First-principles data

r2SCAN+rVV10 gives the reaction Ga(CH3)3(g) → Ga(CH3)2* + CH3* (dissociative adsorption; Ga(CH3)2 goes to the N atom and CH3 to the Ga atom) at two bonded surface atoms (bare Ga and bare N) on bare GaN(10-10) (lateral cell area of 1.32 nm²) a ZPE(adsorbed state before reaction) − ZPE(separated reactants) of 0.04 eV and a change in zero-point energy from the separated reactants to the product of 0.07 eV. r2SCAN+rVV10 gives the ligand transfer O* + NbF5 → O-NbF4* + F*, which hands F to a top W atom (originally bonded to 5 O) on bare monoclinic WO3(001) (1.08 nm² cell) a ZPE correction to E_ads before reaction of 0.04 eV.